Task: estimate the r²SCAN result for As substitution for Si at the (114)[1-10] symmetric tilt GB in C11b-type MoSi2 (solute on the Si site 1.6 Å away from the interface plane, boundary area of 0.81 nm² per solute atom) (remark: not checked against measurements).
Answer: E_seg relative to a substitutional site in bulk MoSi2 (negative if bound) -0.10 eV